Computed values

RhIrCa in Imma was studied in GGA-PBEsol, where its bulk modulus B0 equals 163 GPa.

Within GGA-PBEsol, RuCoCaGe2 in I-4m2 is found to have a bulk modulus B0 of 112 GPa.

Within GGA-PBEsol, YInSc2N4 in R-3m is found to have a bulk modulus B0 of 191 GPa.

Be2CuInTe4 in I-42m was studied in GGA-PBEsol, where its bulk modulus B0 equals 55 GPa.

Within GGA-PBEsol, AuPdTi in I4mm is found to have a bulk modulus B0 of 186 GPa.

Within GGA-PBEsol, Ba2AlNbO6 (barium aluminum niobate) in Fm-3m is found to have a bulk modulus B0 of 173 GPa.

Within rVV10, Sb4Se4ICl3 in Cm is found to have a bulk modulus B0 of 25 GPa.

Within PBEsol+D3(BJ), KTlF2 in R-3m is found to have a bulk modulus B0 of 41 GPa.

Hf2SrBa3SeS7 in P1 was studied in GGA-PBEsol, where its bulk modulus B0 equals 30 GPa.

Al2NiRuTi2 in P-6m2 was studied in GGA-PBEsol, where its bulk modulus B0 equals 161 GPa.

La2AsS in P4/mmm was studied in GGA-PBEsol, where its bulk modulus B0 equals 80 GPa.

Cu2Mg2Ba3P4 in P-3m1 was studied in GGA-PBEsol, where its bulk modulus B0 equals 60 GPa.

Within GGA-PBEsol, Fe6SbSi in P4/mmm is found to have a bulk modulus B0 of 209 GPa.

Within GGA-PBEsol, AlGaBAs3 in P3m1 is found to have a bulk modulus B0 of 82 GPa.

SnPdTi6 in Pm-3 was studied in PET-OMAD-S (machine-learned potential), where its bulk modulus B0 equals 123 GPa.

Within SevenNet-0 (machine-learned potential), Ba3As3P3N8O6 in P1 is found to have a bulk modulus B0 of 67 GPa.

Nb2VC2 in Immm was studied in MACE-MPA-0 (machine-learned potential), where its bulk modulus B0 equals 255 GPa.

BaHBrCl in Pm was studied in PET-OMat-S (machine-learned potential), where its bulk modulus B0 equals 26 GPa.

TaRhIr2 in P4/mmm was studied in SevenNet-l3i5 (machine-learned potential), where its bulk modulus B0 equals 307 GPa.

InAlBSb3 in P3m1 was studied in DFT-LDA, where its bulk modulus B0 equals 59 GPa.

BiErBa2O6 in Fm-3m was studied in MACE-MPA-0 (machine-learned potential), where its bulk modulus B0 equals 109 GPa.

Within PET-OMat-S (machine-learned potential), GePb3C3Sn in Amm2 is found to have a bulk modulus B0 of 65 GPa.

ordered InP0.625Sb0.375 in Pm was studied in PET-OMAD-S (machine-learned potential), where its bulk modulus B0 equals 53 GPa.

ZrSi5C6 in R3 was studied in PET-OMAD-S (machine-learned potential), where its bulk modulus B0 equals 193 GPa.